{"formula": "YZnNiGe2", "sg": "I-4m2", "case": "(100) surface, 6.0 Å film", "xc": "r2SCAN+rVV10", "theoretical electronic band gap [eV]": 0.00}
{"formula": "Hf2Zr2CN", "sg": "Cmmm", "case": "O-for-N substitution, substituted fraction x = 1/4", "xc": "r²SCAN", "electronic DOS in a window of about ±0.4 eV centered on the Fermi energy [states/eV per atom]": 0.467}